DFT results

When an O atom (bonded to 1 In, 1 Ga and 2 Zn; 3.21 Å from the defect) at interstitial H (charge -1; as H on metal; nearest metals Ga at 1.5 Å, Zn at 2.5 Å, In at 2.6 Å, Zn at 2.9 Å and In at 3.3 Å) in a-InGaZnO4 obtained at a quenching rate of 270 K ps⁻¹ is calculated with HSE06 on r2SCAN geometries (remark: such values missed their lab check; a learned potential made the glass; usually not the lowest form at this charge; the sign means little, as η is near 1), the nuclear quadrupole coupling constant C_Q of ¹⁷O is -3.38 MHz. When an O atom (bonded to 3 In and 1 Zn at 2.01 to 2.23 Å) in amorphous In-Ga-Zn oxide (In:Ga:Zn = 4:1:1) (defect-free, quenched sample 3) is calculated with r2SCAN with semicore states (remark: such values missed their lab check; a learned potential made the glass), the nuclear quadrupole coupling constant C_Q of ¹⁷O is 3.40 MHz. We ran LAK on r2SCAN geometries on an O atom (neighbours Ga at 1.82 Å (which has 4 O), Ga at 1.87 Å (3 O), Zn at 2.04 Å (5 O); 3.13 Å from the defect) at an O vacancy (charge 0; the missing O was bonded to 1 Ga and 2 Zn; nearest metals Ga at 1.6 Å, Zn at 1.7 Å, Zn at 1.8 Å, In at 3.0 Å and Ga at 3.4 Å) in amorphous mixed oxide of indium, gallium and zinc in the atomic proportions 5:1:3 (remark: such values missed their lab check; a learned potential made the glass) and found that its nuclear quadrupole coupling constant C_Q of ¹⁷O is 5.37 MHz and its EFG tensor asymmetry is 0.24. We ran HSE06 on r2SCAN geometries on an O atom (bonded to 1 In and 2 Ga at 1.86 to 2.08 Å) in amorphous In-Ga oxide (In:Ga = 1:5) (defect-free, quenched sample 1) (remark: such values missed their lab check; a learned potential made the glass) and found that its nuclear quadrupole coupling constant C_Q of ¹⁷O is 4.90 MHz. We ran LAK on r2SCAN geometries on an O atom (bonded to 4 Zn at 1.93 to 2.10 Å) in amorphous mixed oxide of indium, gallium and zinc in the atomic proportions 5:1:6 (quenched sample no. 1, free of defects) (remark: such values missed their lab check; a learned potential made the glass) and found that its nuclear quadrupole coupling constant C_Q of ¹⁷O is 1.21 MHz. When an O atom (bonded to 1 In, 2 Ga and 1 Zn at 1.89 to 2.21 Å) in amorphous mixed oxide of indium, gallium and zinc in the atomic proportions 2:2:1 (quenched sample no. 5, free of defects) is calculated with DFT (r2SCAN) (remark: such values missed their lab check; a learned potential made the glass; the sign means little, as η is near 1), the nuclear quadrupole coupling constant C_Q of ¹⁷O is -1.34 MHz and the EFG tensor asymmetry is 0.96. We ran LAK on r2SCAN geometries on an O atom (bonded to 1 In, 1 Ga and 1 Zn; 2.44 Å from the defect) at interstitial H (charge +1; as a hydroxyl; nearest metals Zn at 2.3 Å, In at 2.6 Å, In at 2.7 Å, In at 2.9 Å and In at 2.9 Å) in amorphous mixed oxide of indium, gallium and zinc in the atomic proportions 2:1:1 (remark: such values missed their lab check; a learned potential made the glass) and found that its nuclear quadrupole coupling constant C_Q of ¹⁷O is 4.75 MHz.